Compound  Symmetry  System  Functional  Remark  Calculated band-gap energy [eV]  experiment
β-Y2Si2O7  C2/m  -  PBE+D2  -  4.96  -
NaAgCl2  P-3m1  -  PBE0  -  3.87  -
Cl6 Na1 Nb1  -  nanosheet, -3% biaxial strain in its plane  HSE06@PBE  -  3.95  -
O1 Sn1  Pmn21  -  rev-vdW-DF2  -  1.43  O1 Sn1 (P4/nmm): band gap 0.7 eV
Ag2Bi2S3Te3  Cm  -  PBE  doubtful: the gap is so narrow that the bands may be crossed or inverted  0.05  -
WTaS3Te  P3m1  -  PBE+D3(BJ)  -  0.00  -
Bi1 Cr2 In1 O6  R3  -  HSE06  -  2.86  -
Sr2TiSnO6  P4/mmm  +4.5% shear strain between [110] and [001]  PBE  -  2.57  -
Ni1 Pt1 V1  Imm2  -3.6% biaxial strain in the (010) plane  PBE  -  0.00  -
PdNb2S6  -  sheet  HSE06  -  0.00  -
Mg1 Re1 S6 Sr2  Fm-3m  started as Fm-3m  r2SCAN  -  0.00  -
Ge1 Mo1 Si1  I4mm  -2% biaxial strain in the (001) plane  LDA  -  0.00  -